chalcopyrite cadmium tin arsenide (space group I4̄2d), cadmium-site bismuth, 1 in 8
functional: SCAN+rVV10
substitution energy: 1.8 eV

Hf4Zr3Ti (space group Pmn21), W substituting for Zr (site 1 of 2), 1 in 12
functional: HSE06
substitution energy: 1.4 eV

beta-Ti₃Au (space group Pm3̄n), titanium-site nickel, 1 in 24
functional: MACE-MPA-0 (machine-learned potential)
substitution energy: 0.3 eV

cubic Ba₂UZnO₆ (space group Fm3̄m), uranium-site vanadium, 1 in 4
functional: r²SCAN
substitution energy: 5.4 eV

stannite copper zinc germanium selenide, germanium-site titanium, 1 in 4
functional: r²SCAN
substitution energy: -2.3 eV

Chevrel phase CaMo₆S₈, sulfur-site chlorine (next to 1 Ca and 3 Mo), 1 in 16
functional: PET-OMAD-S (machine-learned potential)
substitution energy: 0.0 eV

hexagonal WAl₅ (space group P6₃22), aluminum-site bismuth (site 3 of 3), 1 in 30
functional: HSE06
substitution energy: 3.0 eV

rhombohedral Hf₈C₄N (space group R3̄m), hafnium-site zirconium (3-fold site), 1 in 16
functional: r²SCAN+SOC
remark: doubtful: it includes the strain energy of another functional's geometry
substitution energy: 0.0 eV

monoclinic Pb₂Sn₂HgS₅ (space group Cm), sulfur-site bromine (site 5 of 5), 1 in 15
functional: PET-OMat-S (machine-learned potential)
substitution energy: -0.3 eV

tetragonal BaH₅O₃Br (space group P4/nmm), bromine-site tellurium, 1 in 4
functional: r²SCAN+D3(BJ)
substitution energy: 3.5 eV

trigonal Y₂Pd₆Sb₃ (space group P31m), antimony-site tin, 1 in 9
functional: MACE-MPA-0 (machine-learned potential)
substitution energy: 0.2 eV

tetragonal Ti₂AlSn (space group P4/mmm), titanium-site hafnium, 1 in 16
functional: PBEsol
substitution energy: 0.1 eV

sodalite-type tetracalcium trialuminate, aluminum-site copper, 1 in 12
functional: PBEsol
substitution energy: 7.2 eV

trigonal Sc₂HfRu₃ (space group P3̄m1), ruthenium-site copper (next to 1 Hf and 7 Sc), 1 in 18
functional: BEEF-vdW
remark: doubtful: it includes the strain energy of another functional's geometry
substitution energy: 0.2 eV

monoclinic Cs₂Li₃Br₅ (space group C2/m), bromine-site tellurium (4-fold site), 1 in 15
functional: LDA
remark: doubtful: it includes the strain energy of another functional's geometry
substitution energy: 3.4 eV

B2 ScRu (space group Pm-3m), Zr substituting for Sc, 1 in 16
functional: LAK
remark: doubtful: it includes the strain energy of another functional's geometry
substitution energy: -0.7 eV